Task: estimate the r²SCAN result for the point defect v(O)^0 (site 1 of 2) in Nb2VO6 (P4_2/mnm) (cell size N_atoms = 36) (remark: not the ground state).
Answer: N(E) within ~0.4 eV of EF 0.304 states/eV per atom, degree of spin polarisation around EF 60.03 %, total spin moment ms of the cell 12 μ_B and largest atomic spin magnetic moment 2.027 μ_B

Q: What does HSE give for the (100) surface of Co2NiAl (I-4m2) (7.3 Å film) (remark: doubtful)?
A: The WF is 4.33 eV.

Q: What does TASK give for the (010) Cs2Al2P2S surface (C2/m) (t_film = 5.9 Å)?
A: The conduction band minimum below the vacuum level is 1.20 eV.

Q: What does HSE give for Ca3Zn2Cd2 (Immm)?
A: The polycrystalline longitudinal elastic wave velocity vl is 3.523 km s⁻¹, the transverse elastic wave velocity in the polycrystal is 1.942 km s⁻¹ and the Debye temperature from elastic constants is 214.6 K.

Task: estimate the PET-OMat-S (machine-learned potential) result for Mg3AuZn2 (P4/mmm).
Answer: polycrystalline shear modulus in the Voigt-Reuss-Hill approximation 21.79 GPa, Hill-averaged Young's modulus 58.22 GPa, elastic stiffness coefficient c11 69.44 GPa, elastic stiffness coefficient c12 54.91 GPa, elastic stiffness coefficient c13 53.15 GPa and elastic stiffness coefficient c33 70.79 GPa

Q: What does GGA-PBEsol give for the (001) CaPd4P2 surface (P4_2/mnm) (t_film = 7.4 Å)?
A: The WF is 4.29 eV.

Q: What does r²SCAN-L give for Hf6PdSb (Pm-3)?
A: The volume is 20.7 Å^3/atom.

Q: What does GGA-PBEsol give for a two-dimensional structure of Na2PdCl6 (R-3) (3-layer slab)?
A: The computed Eg (direct) is 1.747 eV.

Q: What does r²SCAN give for Sb2OS2 (Cmc2_1)?
A: The formation energy from the elements is -0.60 eV per atom.

Q: What does HSE give for the (11-20) LaNiCu2 surface (R3m) (t_film = 8.2 Å)?
A: The computed band gap Eg is 0.00 eV.

Task: estimate the LDA result for the point defect La(Sr) in cubic perovskite SrSiO3 (1 in every 8 substituted) (remark: doubtful).
Answer: total spin moment ms of the cell 0.000 μ_B and largest atomic spin magnetic moment 0.000 μ_B

Task: estimate the LDA result for the (110) Zr3Fe surface (P4/mmm) (t_film = 4.5 Å).
Answer: computed band gap Eg 0.00 eV